Simulation summary

Calculations on the tin–yttrium complex (Sn_Hf–Y_Hf) in baddeleyite-type hafnia (ground-state structure at each charge state q) with HSE06 (remark: not checked against measurements) yield a (0/-) charge transition level above the VBM of 0.64 eV, a pressure derivative of the (0/-1) level position above the valence-band maximum of -7 meV/GPa and a pressure coefficient of EC − ε(0/-1) of 7 meV/GPa.

With rev-vdW-DF2, we obtain for the band of the Si-O stretch of OH bonded to Si (mixed with the motion of the slab's own bonds; 3 modes per cell) at the reacting site before the step O-HfBr3* + H2O → O-HfBr2(OH)* + HBr (earlier: HfBr4 binds at O-H and loses Br as HBr) on hydroxylated α-cristobalite SiO₂(101) (single silanols, 4.9 OH/nm²) (1.6 nm² surface cell) (remark: not checked against measurements) a surface-normal component of the infrared intensity per cell of 27 km/mol.

Calculations on O_i defect in amorphous In-Ga oxide, cation ratio In:Ga = 1:5 (site where the 0 charge state forms a peroxide anion, each O coordinated to two Ga, at 2.00 and 2.09 Å for one O and 1.87 and 1.99 Å for the other) with HSE06 (relaxed in HSE06) (remark: a learned potential made the glass; not checked against measurements, and a related check on crystals missed; one site in one model; includes a lasting rearrangement of the glass) yield an effective correlation energy U of -1.12 eV.

With LDA on r²SCAN+rVV10 geometries, we obtain for a short-circuited Ru(0001)/ZrO₂(111)/Ru(0001) capacitor with a polar Pca2_1 film (single-domain film of 8 cation planes, atomically sharp contacts to hcp ruthenium strained to match it, polarization with respect to the cubic fluorite phase) (remark: the same calculation in r2SCAN+rVV10 missed its lab check; includes any change in the interface's bonding) a ferroelectric modulation of the electron barrier height (polarisation away from minus towards the electrode) of -0.23 eV.

Calculations on a vacant O site near the amorphous SiO₂/monolayer MoS₂ interface (a-SiO₂ side, 5.1 Å from interface 1, site with 2 Si nearest neighbors) with TASK (remark: one site in one model; shallow levels aren't counted) yield a stable charge state q for all Fermi levels in the gap of the MoS₂ monolayer of 0.00 e.

With r²SCAN on r²SCAN+rVV10 geometries, we obtain for an unsupported (010) nanosheet comprising 6 cationic layers of orthorhombic Pca21-HfO₂ (polar axis c, 2×1 cell, bare, doped with 2 Al for Hf and 1 O vacancy per 53 Å² cell, dopants in the outermost cation layer at the face with the higher vacuum level before doping) (remark: not checked against measurements) a solution energy relative to corundum and monoclinic HfO₂ of 0.128 eV per Al and a ΔE_vac(doped) − ΔE_vac(undoped), both taken as the originally higher-E_vac face minus the originally lower one of -0.27 eV.

Calculations on the gas-phase dissociative ionization e⁻ + As(NEtMe)2(OH) → As(NEtMe)(OH)⁺ + NEtMe + 2 e⁻ with ωB97M-V//ωB97X-D3(BJ) (remark: not checked against measurements) yield a thermochemical threshold at 0 K of 8.74 eV.

With HSE06 on r²SCAN geometries, we obtain for an O atom (bonded to 3 Ga; 3.12 Å from the defect) at an O vacancy with one H 2.4 Å away (charge -1; as H on metal; the missing O was bonded to 3 Ga; the metals nearest to the vacant site are Ga at 1.4 Å, Zn at 2.0 Å, Ga at 2.3 Å, Zn at 3.0 Å and Ga at 3.2 Å) in amorphous oxide with a metal composition of In:Ga:Zn = 1:2:1 (remark: such values missed their lab check; a learned potential made the glass; metals trap two of the electrons, and in HSE06 such forms are almost never as stable as charge +1) a ¹⁷O C_Q of 5.56 MHz.